formula  space group  theory  result
MnGaSn  I4/mmm  DFT (r2SCAN)  sizes of spin moments (with spin-orbit coupling, Mn) 3.62 μB
Tl2Np2O7  C2/m  DFT (r2SCAN)  sizes of spin moments (with spin-orbit coupling, Np) 0.80 μB
Yb2W2C3  C2/m  DFT (r2SCAN)  sizes of spin moments (with spin-orbit coupling, Yb) 0.23 μB; net spin moment (with spin-orbit coupling) 0.43 μB per formula unit
TaCoCuAl  F-43m  DFT (r2SCAN)  sizes of spin moments (with spin-orbit coupling, Co) 0.82 μB